Relaxed structures from a DFT study of these cases:
- a Si vacancy with added H near the interface of pseudomorphic Si0.75Ge0.25 on Si(001)
- a Si vacancy near the interface of pseudomorphic Si0.75Ge0.25 on Si(001)

They can include metastable forms and reference structures, such as a clean host or a free molecule. Learned potentials proposed many of the starting structures, and made any amorphous part.

A periodic cell (Ge30HSi209, charge +1), relaxed in r2SCAN:
240
Lattice="12.174 0 0 0 12.174 0 0 0 32.9198" pbc="T T T"
Si 7.921 0.6 0.695
Si 11.569 1.857 0.695
Si 3.045 3.033 0.714
Si 6.685 4.288 0.697
Ge 10.347 5.477 0.721
Si 1.834 6.689 0.713
Si 5.472 7.929 0.713
Ge 9.123 9.139 0.718
Ge 0.632 10.313 0.693
Si 4.272 11.568 0.719
Ge 0.022 0.031 2.088
Si 3.667 1.218 2.087
Ge 7.318 2.444 2.09
Si 10.975 3.635 2.109
Si 2.417 4.853 2.061
Si 6.113 6.112 2.061
Si 9.756 7.315 2.122
Si 1.239 8.489 2.111
Si 4.864 9.745 2.093
Si 8.483 10.982 2.097
Ge 4.257 5.5 3.441
Si 7.921 6.713 3.442
Si 1.872 0.61 3.472
Si 5.479 1.798 3.467
Si 9.173 3.027 3.484
Si 0.617 4.275 3.455
Si 11.589 7.903 3.474
Si 3.048 9.145 3.473
Si 6.679 10.358 3.467
Ge 10.324 11.575 3.501
Si 0.02 6.082 4.84
Si 3.624 7.326 4.841
Si 7.31 8.524 4.793
Si 11.001 9.721 4.833
Si 2.479 10.983 4.841
Si 6.1 0.007 4.852
Si 9.733 1.244 4.906
Ge 1.216 2.436 4.868
Ge 4.879 3.629 4.876
Ge 8.544 4.879 4.854
Si 7.899 0.639 6.237
Si 10.409 5.464 6.234
Si 1.83 6.69 6.216
Ge 5.494 7.889 6.202
Ge 9.157 9.098 6.191
Ge 0.644 10.37 6.247
Si 4.276 11.625 6.22
Si 11.55 1.829 6.281
Si 3.04 3.046 6.279
Si 6.718 4.254 6.26
Si 3.67 1.241 7.639
Si 7.312 2.445 7.629
Si 10.968 3.661 7.642
Si 2.421 4.877 7.599
Si 6.096 6.058 7.617
Si 9.771 7.264 7.577
Si 1.246 8.491 7.604
Ge 4.901 9.786 7.609
Ge 8.554 10.972 7.628
Si 0.017 0.036 7.66
Si 7.96 6.675 8.911
Si 1.857 0.624 9.009
Si 5.495 1.87 9.004
Si 9.131 3.049 8.998
Si 0.629 4.266 9.001
Si 4.255 5.433 8.95
Ge 11.576 7.924 9.001
Ge 3.058 9.119 9.033
Si 6.72 10.355 9.018
Si 10.382 11.598 9.034
Si 8.491 4.896 10.325
Ge 6.125 0.031 10.394
Si 9.728 1.245 10.38
Si 1.272 2.456 10.367
Si 4.881 3.693 10.39
Si 0.057 6.085 10.377
Ge 3.739 7.215 10.443
Ge 7.344 8.472 10.362
Si 10.972 9.78 10.402
Si 2.409 10.965 10.388
Ge 11.596 1.815 11.749
Si 6.623 4.621 11.712
Ge 10.336 5.532 11.714
Si 7.909 0.768 11.797
Si 3.08 3.019 11.766
Si 1.849 6.65 11.797
Si 5.731 7.467 11.81
Si 9.135 9.232 11.753
Si 0.622 10.339 11.771
Ge 4.276 11.45 11.783
Si 3.637 1.171 13.146
Si 7.24 2.692 13.1
Si 9.696 7.385 13.09
Si 1.247 8.506 13.113
Si 8.5 11.053 13.137
Ge 10.945 3.684 13.173
Si 2.453 4.831 13.162
Ge 4.965 9.463 13.156
Si 0.01 12.139 13.157
H 5.387 5.858 13.947
Si 1.828 0.566 14.514
Ge 5.466 1.87 14.511
Si 9.066 3.107 14.516
Si 0.637 4.252 14.528
Ge 11.556 7.952 14.522
Si 3.034 9.065 14.543
Si 6.719 10.362 14.526
Si 10.338 11.578 14.504
Si 8.019 6.794 14.576
Si 4.157 5.444 14.675
Ge 9.687 1.241 15.89
Ge 1.212 2.407 15.919
Si 8.462 4.903 15.889
Ge 12.165 6.067 15.93
Si 7.274 8.553 15.907
Si 10.92 9.785 15.909
Si 2.435 10.926 15.878
Si 6.064 12.168 15.891
Si 4.82 3.639 15.988
Si 3.587 7.298 15.976
Si 7.857 0.596 17.285
Si 11.527 1.831 17.301
Si 3.027 3.027 17.343
Si 6.666 4.278 17.29
Si 10.299 5.481 17.295
Si 5.454 7.917 17.281
Si 9.127 9.132 17.285
Si 0.598 10.354 17.26
Si 4.238 11.562 17.257
Si 1.804 6.704 17.358
Si 7.28 2.438 18.641
Si 4.849 9.748 18.637
Si 8.487 10.957 18.647
Si 12.151 12.171 18.638
Si 3.632 1.192 18.663
Si 10.919 3.653 18.655
Si 2.409 4.862 18.684
Si 6.065 6.099 18.654
Si 9.713 7.31 18.652
Si 1.177 8.544 18.664
Si 1.798 0.6 20.014
Si 5.459 1.825 20.01
Si 9.101 3.036 20.014
Si 0.574 4.264 20.023
Si 4.244 5.483 20.023
Si 7.89 6.702 20.017
Si 11.538 7.92 20.024
Si 3.023 9.141 20.008
Si 6.669 10.347 20.012
Si 10.328 11.556 20.001
Si 6.072 0.003 21.372
Si 9.719 1.211 21.368
Si 1.192 2.431 21.372
Si 4.853 3.652 21.375
Si 8.501 4.87 21.371
Si 12.15 6.092 21.38
Si 3.631 7.314 21.372
Si 7.281 8.526 21.377
Si 10.926 9.743 21.38
Si 2.412 10.957 21.378
Si 7.898 0.604 22.735
Si 11.544 1.821 22.732
Si 3.023 3.046 22.729
Si 6.679 4.26 22.735
Si 10.326 5.479 22.736
Si 1.808 6.7 22.734
Si 5.458 7.916 22.736
Si 9.106 9.133 22.741
Si 0.588 10.346 22.736
Si 4.244 11.57 22.732
Si 12.157 0 24.097
Si 3.636 1.222 24.092
Si 7.293 2.434 24.093
Si 10.94 3.652 24.093
Si 2.419 4.872 24.091
Si 6.071 6.089 24.093
Si 9.722 7.305 24.097
Si 1.199 8.523 24.097
Si 4.854 9.745 24.094
Si 8.505 10.959 24.102
Si 1.812 0.612 25.454
Si 5.465 1.827 25.451
Si 9.118 3.042 25.456
Si 0.595 4.262 25.452
Si 4.247 5.479 25.452
Si 7.899 6.695 25.456
Si 11.55 7.913 25.457
Si 3.03 9.135 25.453
Si 6.68 10.349 25.458
Si 10.335 11.566 25.46
Si 6.074 0.003 26.815
Si 9.73 1.22 26.82
Si 1.208 2.44 26.816
Si 4.86 3.654 26.812
Si 8.51 4.868 26.816
Si 12.162 6.088 26.817
Si 3.642 7.308 26.81
Si 7.295 8.523 26.815
Si 10.947 9.741 26.818
Si 2.425 10.962 26.814
Si 7.902 0.61 28.175
Si 11.56 1.832 28.179
Si 3.039 3.047 28.174
Si 6.685 4.259 28.176
Si 10.337 5.475 28.176
Si 1.819 6.699 28.172
Si 5.47 7.911 28.17
Si 9.122 9.133 28.177
Si 0.603 10.35 28.174
Si 4.251 11.569 28.177
Si 0.001 0.004 29.534
Si 3.649 1.224 29.539
Si 7.296 2.434 29.539
Si 10.953 3.656 29.545
Si 2.434 4.876 29.533
Si 6.075 6.086 29.534
Si 9.729 7.303 29.533
Si 1.217 8.527 29.535
Si 4.868 9.738 29.528
Si 8.516 10.962 29.537
Si 1.826 0.612 30.898
Si 5.474 1.828 30.907
Si 9.123 3.042 30.899
Si 0.615 4.268 30.897
Si 4.255 5.482 30.904
Si 7.9 6.698 30.891
Si 11.561 7.91 30.884
Si 3.051 9.127 30.893
Si 6.688 10.351 30.893
Si 10.349 11.575 30.89
Si 8.497 4.869 32.245
Si 7.276 8.519 32.248
Si 10.953 9.739 32.226
Si 2.474 10.964 32.244
Si 6.089 0 32.265
Si 9.744 1.221 32.264
Si 1.223 2.442 32.259
Si 4.861 3.656 32.269
Si 0.02 6.101 32.252
Si 3.652 7.308 32.271

A periodic cell (Ge30HSi209, charge +2, net moment 1 μB), relaxed in r2SCAN:
240
Lattice="12.174 0 0 0 12.174 0 0 0 32.9198" pbc="T T T"
Si 7.919 0.598 0.691
Si 11.568 1.855 0.69
Si 3.045 3.031 0.711
Si 6.686 4.285 0.694
Ge 10.349 5.474 0.717
Si 1.835 6.686 0.71
Si 5.473 7.926 0.711
Ge 9.123 9.136 0.715
Ge 0.632 10.31 0.689
Si 4.271 11.565 0.716
Ge 0.018 0.03 2.085
Si 3.663 1.217 2.085
Ge 7.315 2.444 2.089
Si 10.974 3.634 2.109
Si 2.417 4.853 2.06
Si 6.112 6.111 2.061
Si 9.755 7.314 2.12
Si 1.236 8.487 2.107
Si 4.861 9.743 2.09
Si 8.479 10.982 2.094
Ge 4.259 5.496 3.44
Si 7.923 6.709 3.441
Si 1.869 0.605 3.469
Si 5.477 1.794 3.464
Si 9.173 3.023 3.481
Si 0.618 4.271 3.453
Si 11.59 7.899 3.471
Si 3.048 9.14 3.47
Si 6.678 10.354 3.465
Ge 10.322 11.571 3.498
Si 0.02 6.08 4.84
Si 3.623 7.324 4.84
Si 7.308 8.522 4.792
Si 10.997 9.719 4.83
Si 2.474 10.978 4.838
Si 6.095 0.004 4.85
Si 9.729 1.24 4.905
Ge 1.212 2.432 4.867
Ge 4.876 3.626 4.877
Ge 8.543 4.876 4.855
Si 7.896 0.635 6.236
Si 10.41 5.459 6.233
Si 1.831 6.686 6.215
Ge 5.495 7.885 6.202
Ge 9.158 9.095 6.191
Ge 0.641 10.366 6.247
Si 4.273 11.619 6.218
Si 11.548 1.824 6.28
Si 3.037 3.039 6.276
Si 6.718 4.249 6.259
Si 3.666 1.235 7.638
Si 7.308 2.441 7.629
Si 10.965 3.657 7.642
Si 2.417 4.871 7.596
Si 6.095 6.055 7.617
Si 9.771 7.262 7.576
Si 1.242 8.49 7.603
Ge 4.898 9.783 7.607
Ge 8.55 10.969 7.628
Si 0.012 0.031 7.661
Si 4.25 5.428 8.944
Si 7.961 6.67 8.909
Si 1.856 0.618 9.011
Si 5.491 1.866 9.003
Si 9.128 3.046 8.997
Si 0.626 4.261 9.001
Ge 11.576 7.92 9.003
Ge 3.056 9.118 9.031
Si 6.72 10.352 9.018
Si 10.38 11.594 9.037
Si 8.487 4.892 10.324
Ge 6.12 0.028 10.393
Si 9.723 1.243 10.379
Si 1.27 2.452 10.367
Si 4.878 3.691 10.386
Si 0.054 6.08 10.379
Ge 3.729 7.212 10.431
Ge 7.341 8.467 10.358
Si 10.967 9.775 10.403
Si 2.406 10.96 10.39
Ge 11.596 1.811 11.75
Si 6.613 4.633 11.707
Ge 10.332 5.526 11.713
Si 7.907 0.771 11.799
Si 3.082 3.016 11.764
Si 1.846 6.647 11.795
Si 5.717 7.454 11.789
Si 9.13 9.231 11.755
Si 0.62 10.335 11.773
Ge 4.278 11.442 11.786
Si 3.638 1.167 13.144
Si 7.236 2.701 13.095
Si 9.695 7.382 13.086
Si 1.245 8.502 13.114
Si 8.496 11.055 13.138
Ge 10.95 3.683 13.173
Si 2.463 4.833 13.16
Ge 4.966 9.447 13.153
Si 0.008 12.137 13.157
H 5.407 5.873 13.964
Si 1.831 0.565 14.514
Ge 5.47 1.871 14.511
Si 9.069 3.106 14.513
Si 0.646 4.254 14.528
Ge 11.553 7.949 14.526
Si 3.034 9.063 14.545
Si 6.718 10.358 14.525
Si 10.338 11.576 14.506
Si 8.059 6.8 14.621
Si 4.168 5.45 14.675
Ge 9.686 1.242 15.889
Ge 1.214 2.407 15.917
Si 8.473 4.891 15.904
Ge 12.169 6.066 15.931
Si 7.278 8.562 15.921
Si 10.921 9.786 15.912
Si 2.437 10.926 15.878
Si 6.065 12.167 15.889
Si 4.822 3.641 15.986
Si 3.589 7.299 15.979
Si 7.859 0.596 17.286
Si 11.53 1.832 17.301
Si 3.03 3.03 17.343
Si 6.667 4.277 17.295
Si 10.308 5.48 17.303
Si 5.455 7.919 17.286
Si 9.133 9.137 17.295
Si 0.602 10.355 17.261
Si 4.241 11.565 17.259
Si 1.806 6.705 17.359
Si 12.153 -0.001 18.639
Si 7.28 2.438 18.643
Si 4.85 9.752 18.64
Si 3.633 1.194 18.663
Si 10.922 3.651 18.66
Si 2.41 4.864 18.684
Si 6.067 6.101 18.657
Si 9.717 7.311 18.656
Si 1.179 8.546 18.666
Si 8.49 10.962 18.653
Si 1.802 0.603 20.015
Si 5.461 1.827 20.013
Si 9.103 3.038 20.017
Si 0.578 4.265 20.026
Si 4.245 5.485 20.024
Si 7.892 6.704 20.019
Si 11.541 7.923 20.027
Si 3.025 9.144 20.009
Si 6.672 10.35 20.015
Si 10.332 11.562 20.006
Si 6.072 0.006 21.375
Si 9.721 1.216 21.372
Si 1.194 2.433 21.375
Si 4.853 3.655 21.376
Si 8.501 4.873 21.373
Si 12.151 6.094 21.381
Si 3.631 7.317 21.373
Si 7.282 8.53 21.379
Si 10.928 9.747 21.382
Si 2.413 10.961 21.38
Si 7.9 0.608 22.737
Si 11.547 1.825 22.736
Si 3.025 3.049 22.732
Si 6.681 4.264 22.737
Si 10.328 5.482 22.737
Si 1.81 6.703 22.735
Si 5.459 7.919 22.736
Si 9.108 9.136 22.742
Si 0.589 10.35 22.738
Si 4.245 11.573 22.734
Si 12.157 0.005 24.099
Si 3.636 1.226 24.094
Si 7.292 2.439 24.095
Si 10.94 3.657 24.095
Si 2.418 4.877 24.093
Si 6.07 6.093 24.094
Si 9.721 7.309 24.097
Si 1.198 8.527 24.098
Si 4.853 9.748 24.095
Si 8.505 10.963 24.103
Si 1.814 0.615 25.455
Si 5.467 1.83 25.452
Si 9.119 3.045 25.457
Si 0.597 4.266 25.454
Si 4.248 5.482 25.453
Si 7.9 6.698 25.456
Si 11.55 7.915 25.457
Si 3.03 9.137 25.453
Si 6.68 10.352 25.458
Si 10.336 11.569 25.46
Si 6.073 0.007 26.816
Si 9.729 1.224 26.82
Si 1.207 2.444 26.816
Si 4.859 3.658 26.812
Si 8.508 4.873 26.816
Si 12.161 6.092 26.817
Si 3.64 7.312 26.81
Si 7.293 8.527 26.814
Si 10.945 9.745 26.818
Si 2.424 10.966 26.814
Si 7.902 0.612 28.174
Si 11.56 1.833 28.177
Si 3.04 3.049 28.173
Si 6.686 4.261 28.175
Si 10.338 5.477 28.175
Si 1.821 6.701 28.171
Si 5.471 7.913 28.169
Si 9.121 9.134 28.175
Si 0.603 10.352 28.172
Si 4.25 11.571 28.175
Si -0.001 0.007 29.533
Si 3.647 1.227 29.538
Si 7.294 2.438 29.538
Si 10.951 3.659 29.543
Si 2.433 4.879 29.532
Si 6.073 6.09 29.532
Si 9.727 7.307 29.531
Si 1.215 8.53 29.533
Si 4.865 9.742 29.526
Si 8.513 10.965 29.536
Si 1.826 0.612 30.895
Si 5.474 1.828 30.904
Si 9.123 3.041 30.896
Si 0.616 4.267 30.893
Si 4.256 5.481 30.901
Si 7.902 6.698 30.888
Si 11.562 7.909 30.881
Si 3.052 9.127 30.89
Si 6.688 10.351 30.891
Si 10.348 11.575 30.887
Si 8.496 4.871 32.243
Si 0.019 6.101 32.25
Si 7.273 8.521 32.246
Si 10.95 9.741 32.224
Si 2.471 10.965 32.241
Si 6.086 0.001 32.263
Si 9.742 1.222 32.262
Si 1.222 2.443 32.257
Si 4.86 3.657 32.267
Si 3.65 7.309 32.268

A periodic cell (Ge30HSi209, charge +3), relaxed in r2SCAN:
240
Lattice="12.174 0 0 0 12.174 0 0 0 32.9198" pbc="T T T"
Si 7.918 0.594 0.687
Si 11.568 1.852 0.686
Si 3.046 3.028 0.708
Si 6.688 4.282 0.692
Ge 10.351 5.471 0.714
Si 1.837 6.683 0.707
Si 5.474 7.922 0.708
Ge 9.125 9.132 0.713
Ge 0.632 10.306 0.686
Si 4.27 11.561 0.713
Ge 0.014 0.028 2.081
Si 3.66 1.215 2.083
Ge 7.313 2.442 2.089
Si 10.973 3.632 2.108
Si 2.417 4.852 2.059
Si 6.112 6.109 2.06
Si 9.755 7.312 2.117
Si 1.235 8.485 2.103
Si 4.858 9.74 2.087
Si 8.475 10.979 2.09
Ge 4.262 5.491 3.438
Si 7.926 6.704 3.439
Si 1.867 0.599 3.466
Si 5.476 1.789 3.461
Si 9.173 3.018 3.477
Si 0.62 4.267 3.45
Si 11.593 7.894 3.469
Si 3.049 9.135 3.468
Si 6.677 10.349 3.462
Ge 10.321 11.566 3.494
Si 6.09 -0.001 4.846
Si 0.021 6.076 4.838
Si 3.622 7.321 4.839
Si 7.308 8.518 4.79
Si 10.995 9.714 4.826
Si 2.47 10.973 4.834
Si 9.725 1.236 4.903
Ge 1.209 2.427 4.864
Ge 4.875 3.622 4.877
Ge 8.544 4.873 4.854
Si 7.893 0.629 6.233
Si 10.412 5.454 6.231
Si 1.832 6.682 6.214
Ge 5.498 7.879 6.2
Ge 9.159 9.09 6.191
Ge 0.64 10.361 6.245
Si 4.27 11.614 6.215
Si 11.546 1.818 6.277
Si 3.034 3.032 6.272
Si 6.718 4.243 6.255
Si 3.662 1.229 7.635
Si 7.306 2.435 7.626
Si 10.964 3.652 7.641
Si 2.416 4.866 7.593
Si 6.095 6.05 7.615
Si 9.772 7.258 7.574
Si 1.241 8.487 7.601
Ge 4.896 9.779 7.602
Ge 8.546 10.966 7.624
Si 0.008 0.027 7.658
Si 4.247 5.423 8.938
Si 7.962 6.666 8.907
Si 1.855 0.612 9.01
Si 5.488 1.862 9
Si 9.126 3.041 8.994
Si 0.626 4.255 8.998
Ge 11.577 7.915 9.004
Ge 3.056 9.116 9.029
Si 6.719 10.348 9.017
Si 10.379 11.59 9.037
Si 8.485 4.886 10.32
Ge 6.117 0.024 10.39
Si 9.72 1.239 10.377
Si 1.269 2.448 10.365
Si 4.877 3.687 10.382
Si 0.054 6.075 10.377
Ge 3.724 7.209 10.423
Ge 7.338 8.463 10.353
Si 10.964 9.771 10.402
Si 2.403 10.955 10.391
Ge 11.597 1.807 11.749
Si 6.607 4.639 11.704
Ge 10.331 5.517 11.709
Si 7.905 0.771 11.799
Si 3.083 3.013 11.763
Si 1.845 6.644 11.793
Si 5.707 7.448 11.775
Si 9.124 9.232 11.755
Si 0.618 10.331 11.775
Ge 4.28 11.437 11.786
Si 3.638 1.164 13.142
Si 7.233 2.705 13.091
Si 9.691 7.378 13.073
Si 1.24 8.498 13.114
Ge 4.962 9.437 13.149
Si 8.492 11.056 13.138
Ge 10.957 3.681 13.171
Si 2.474 4.834 13.157
Si 0.006 12.135 13.157
H 5.423 5.894 13.978
Si 1.833 0.564 14.515
Ge 5.473 1.871 14.512
Si 9.072 3.103 14.508
Si 0.654 4.255 14.527
Ge 11.545 7.946 14.532
Si 3.03 9.062 14.547
Si 6.715 10.356 14.524
Si 10.338 11.576 14.508
Si 4.177 5.457 14.676
Si 8.106 6.81 14.664
Ge 9.686 1.242 15.889
Ge 1.215 2.408 15.915
Si 8.48 4.878 15.914
Ge 12.172 6.064 15.933
Si 7.28 8.571 15.932
Si 10.921 9.788 15.915
Si 2.437 10.927 15.879
Si 6.065 12.166 15.889
Si 4.824 3.642 15.983
Si 3.589 7.301 15.983
Si 7.861 0.598 17.288
Si 11.533 1.834 17.302
Si 3.032 3.033 17.344
Si 6.666 4.278 17.301
Si 10.314 5.481 17.311
Si 5.454 7.92 17.291
Si 9.138 9.144 17.305
Si 0.604 10.358 17.265
Si 4.243 11.567 17.261
Si 1.805 6.707 17.362
Si 12.154 0.003 18.641
Si 7.279 2.438 18.645
Si 4.851 9.756 18.643
Si 3.634 1.198 18.663
Si 10.923 3.65 18.665
Si 2.41 4.866 18.685
Si 6.067 6.104 18.66
Si 9.719 7.314 18.661
Si 1.18 8.55 18.669
Si 8.492 10.969 18.66
Si 1.804 0.608 20.018
Si 5.462 1.831 20.017
Si 9.103 3.04 20.021
Si 0.579 4.267 20.03
Si 4.245 5.488 20.026
Si 7.893 6.707 20.021
Si 11.542 7.927 20.03
Si 3.026 9.148 20.012
Si 6.673 10.354 20.018
Si 10.335 11.568 20.011
Si 6.073 0.011 21.378
Si 9.723 1.221 21.377
Si 1.195 2.437 21.379
Si 4.853 3.659 21.378
Si 8.5 4.877 21.375
Si 12.151 6.098 21.384
Si 3.63 7.322 21.375
Si 7.282 8.534 21.382
Si 10.929 9.752 21.386
Si 2.414 10.966 21.382
Si 7.902 0.613 22.741
Si 11.549 1.831 22.741
Si 3.027 3.053 22.736
Si 6.682 4.268 22.739
Si 10.329 5.486 22.739
Si 1.81 6.707 22.737
Si 5.459 7.923 22.737
Si 9.109 9.14 22.744
Si 0.591 10.354 22.741
Si 4.246 11.577 22.737
Si 12.158 0.01 24.101
Si 3.637 1.231 24.097
Si 7.292 2.444 24.097
Si 10.94 3.663 24.098
Si 2.417 4.882 24.095
Si 6.068 6.098 24.096
Si 9.719 7.314 24.099
Si 1.197 8.532 24.1
Si 4.853 9.753 24.097
Si 8.505 10.968 24.105
Si 1.815 0.619 25.457
Si 5.469 1.834 25.455
Si 9.121 3.049 25.459
Si 0.598 4.27 25.456
Si 4.249 5.485 25.454
Si 7.9 6.701 25.456
Si 11.55 7.919 25.458
Si 3.03 9.14 25.453
Si 6.68 10.355 25.459
Si 10.336 11.572 25.462
Si 6.072 0.012 26.817
Si 9.728 1.229 26.822
Si 1.207 2.449 26.817
Si 4.858 3.663 26.813
Si 8.506 4.878 26.817
Si 12.159 6.097 26.818
Si 3.638 7.317 26.81
Si 7.291 8.531 26.815
Si 10.944 9.749 26.819
Si 2.423 10.97 26.815
Si 7.902 0.613 28.174
Si 11.561 1.835 28.177
Si 3.041 3.05 28.174
Si 6.688 4.263 28.176
Si 10.34 5.479 28.176
Si 1.822 6.703 28.171
Si 5.471 7.914 28.168
Si 9.121 9.136 28.175
Si 0.603 10.353 28.172
Si 4.25 11.572 28.175
Si 12.171 0.011 29.532
Si 3.646 1.23 29.537
Si 7.293 2.441 29.538
Si 10.95 3.662 29.543
Si 2.431 4.882 29.531
Si 6.072 6.093 29.532
Si 9.725 7.31 29.53
Si 1.213 8.533 29.532
Si 4.863 9.745 29.525
Si 8.511 10.967 29.535
Si 1.826 0.611 30.893
Si 5.474 1.827 30.902
Si 9.124 3.04 30.894
Si 0.618 4.266 30.892
Si 4.258 5.48 30.9
Si 7.904 6.697 30.887
Si 11.564 7.908 30.88
Si 3.052 9.125 30.889
Si 6.688 10.35 30.889
Si 10.347 11.573 30.884
Si 8.495 4.871 32.242
Si 0.018 6.101 32.248
Si 7.27 8.521 32.243
Si 10.947 9.741 32.221
Si 2.469 10.965 32.239
Si 6.082 0.002 32.261
Si 9.739 1.223 32.261
Si 1.221 2.444 32.256
Si 4.859 3.657 32.266
Si 3.649 7.309 32.266
